Calculated properties

formula & symmetry & theory & magnetic moment per atom [μB/atom] \\
\hline
Tl$_{2}$NiNaF$_{6}$ & I4/mmm, No. 139 & SOGGA & 0.1 \\